With PET-OMAD-S (machine-learned potential), we obtain for a neutral Sn antisite on the Se site (Sn_Se) (site 1 of 8) in trigonal Pt3Sn2S2Se8 (space group P3m1) (supercell size: 45 atoms, reference: pure elements) (remark: doubtful: it includes the strain energy of another functional's geometry) a defect formation enthalpy ΔH_f of 0.88 eV.